r2SCAN on HSE06 geometries gives a substitutional S dopant (S$_\text{Si}$) in diamond cubic elemental silicon (Fd-3m) (charge +1, spin 1/2, about Td symmetry) a total spin population on the S atoms of 0.04 electrons and a total spin population on the Si atoms of 0.96 electrons.